CsRb₃Tl₂Cl₁₀ in Pmm2 was studied in optB88-vdW (remark: doubtful: it includes the strain energy of another functional's geometry), where its energy of mixing from Cs2TlCl5 and Rb2TlCl5 in the I4mm structure equals 0.910 meV/atom.